Calculated properties

[HSE06] AgSc4InS8 (F-43m): calculated bandgap energy = 1.29 eV
[r²SCAN] orthorhombic ZnBaCl4 (#52): calculated bandgap energy = 5.39 eV